Computed values

With DFT-r2SCAN, we obtain for an O atom (bonded to 1 In, 1 Ga and 1 Zn; 3.78 Å from the defect) at interstitial H (charge +1; as a hydroxyl; nearest metals Ga at 2.5 Å, Zn at 2.6 Å, Zn at 2.7 Å, In at 2.7 Å and Zn at 3.1 Å) in amorphous-phase InGaZnO<sub>4</sub> (remark: not checked against measurements; a learned potential made the glass; without the cell's charged background, about 0.2 eV higher per unit of positive charge; with the core hole its sign may differ) an initial-state O 1s core-level shift (CLS) from the mean O binding energy in the defect-free film of -0.01 eV and an O 1s BE shift (initial state only, same atom, defective minus pristine) of 0.18 eV. With DFT-r2SCAN, we obtain for an O atom (bonded to 3 In; 2.88 Å from the defect) at an O vacancy holding one H (charge -1; as H on metal; the missing O was bonded to 3 In; nearest metals In at 2.1 Å, In at 2.1 Å, In at 3.1 Å, In at 3.6 Å and Ga at 3.7 Å) in In-Ga-Zn oxide (amorphous, 10:1:1 metal atomic ratio) (remark: not checked against measurements; a learned potential made the glass; it may ionize in a larger cell; metals trap two of the electrons, and in HSE06 such forms are almost never as stable as charge +1; includes a lasting rearrangement of the glass; without the cell's charged background, about 0.2 eV higher per unit of positive charge; with the core hole its sign may differ) an initial-state O 1s core-level shift (CLS) from the mean O binding energy in the defect-free film of -0.02 eV and an O 1s BE shift (initial state only, same atom, defective minus pristine) of -0.27 eV. Calculations on an O atom (bonded to 1 In, 1 Ga and 1 Zn; to 2 In, 1 Ga and 1 Zn without the defect; 2.62 Å from the defect) at an O vacancy holding one H (charge -1; as H on metal; the missing O was bonded to 1 In, 1 Ga and 1 Zn; nearest metals In at 2.2 Å, In at 2.6 Å, Ga at 3.3 Å, Zn at 3.6 Å and Ga at 3.8 Å) in In-Ga-Zn oxide (amorphous, 2:1:1 metal atomic ratio) with DFT-r2SCAN (remark: not checked against measurements; a learned potential made the glass; it may ionize in a larger cell; metals trap two of the electrons, and in HSE06 such forms are almost never as stable as charge +1; includes a lasting rearrangement of the glass; without the cell's charged background, about 0.2 eV higher per unit of positive charge; with the core hole its sign may differ) yield an initial-state O 1s core-level shift (CLS) from the mean O binding energy in the defect-free film of -0.46 eV and an O 1s BE shift (initial state only, same atom, defective minus pristine) of 0.00 eV. With DFT-r2SCAN, we obtain for an O atom (bonded to 3 In and 1 Ga; 2.91 Å from the defect) at an O vacancy holding two H (charge +2; as one H on metal and a hydroxyl; the missing O was bonded to 3 In; nearest metals In at 1.8 Å, In at 2.2 Å, In at 2.3 Å, In at 3.7 Å and In at 3.7 Å) in amorphous In-Ga oxide (In:Ga = 3:1) (remark: not checked against measurements; a learned potential made the glass; without the cell's charged background, about 0.2 eV higher per unit of positive charge; with the core hole its sign may differ) an initial-state O 1s core-level shift (CLS) from the mean O binding energy in the defect-free film of 0.36 eV and an O 1s BE shift (initial state only, same atom, defective minus pristine) of 0.28 eV.